According to PET-OMat-S (machine-learned potential), MgCuAgSiTe4 (I-4) has a single-crystal elastic constant C44 of 23.90 GPa, a VRH Poisson's ratio of 0.323, a polycrystalline P-wave velocity of 3.611 km s⁻¹, a transverse sound velocity v_t of the polycrystalline aggregate of 1.845 km s⁻¹ and a Debye temperature derived from elastic moduli of 197.9 K.
According to HISS, 3R-copper indium oxide (shear strain of +3.6% between the [11-20] and [1-100] directions) has a calculated electronic band gap of 2.66 eV.
According to MACE-MPA-0 (machine-learned potential), Ni10FeMn (C2/m) has a mean atomic volume of 11.2 Å³ per atom.
According to LDA, CdSiN2 (I-42d) (20 GPa) (remark: without LO-TO splitting) has a highest Γ-point phonon frequency of 1007 cm-1.
At the HSE level, Mo2W5Nb (I4/mmm) shows a single-crystal elastic constant C33 of 552.2 GPa, a single-crystal elastic constant C44 of 120.4 GPa, a VRH Poisson's ratio of 0.297, a polycrystalline P-wave velocity of 5.613 km s⁻¹, a transverse sound velocity v_t of the polycrystalline aggregate of 3.014 km s⁻¹ and a Debye temperature derived from elastic moduli of 398.5 K.
According to r²SCAN, iron monoboride (Cmcm) has a magnetic moment per atom of 0.96 μB/atom. In the lab, FeB (FeB type, Pnma) shows a saturation moment per atom of 0.56 μB (bulk magnetic measurements).
At the r²SCAN level, In2Al3P2Sb3 (R3m) shows a mass density of 4.397 g/cm³, a ⟨d_NN⟩ of 2.557 angstrom, a unit cell dimension a of 4.279 angstrom, a cell parameter along the c axis of 52.70 angstrom and a mean distance between the phosphorus site and the 4 closest atoms of 2.548 angstrom.
According to PET-OMAD-S (machine-learned potential), B2PSb (I-42d) has a ΔH_f of 0.00 eV/atom.